Simulation summary

a-SiO₂ with an OH site density of 4.1 sites/nm², reaction Ru(tmm)(CO)3 → Ru(tmm)(CO)2* + CO (Ru(tmm)(CO)3 = tricarbonyl(trimethylenemethane)ruthenium) at a full inhibitor layer of (dimethylamino)trimethylsilane (bound by SiMe3(NMe2) + H* → SiC3H9* + C2H7N; 2.8 per nm²), less one molecule per cell,, 1.45 nm² supercell, gas pressure 10 Pa; transition-state theory on rev-vdW-DF2//r2SCAN+rVV10 (remark: not checked against measurements; one patch of a glass that a learned potential made; the slab has a lower form; with estimated vibrations); activation energy for reaction out of the adsorbed state from the Arrhenius equation at 250 °C: 1.83 eV; base-10 logarithm of the unimolecular rate constant from the adsorbed state in s⁻¹ at 250 °C: -5.7; decadic logarithm of the reverse reaction rate constant, k in s⁻¹, at 250 °C: 8.9; EA (Arrhenius) for volatile product desorption at 250 °C: 0.22 eV; log10 k_des (k_des in s⁻¹) for the gaseous product at 250 °C: 13.0; log10 of the reactive uptake coefficient at 250 °C: -19.3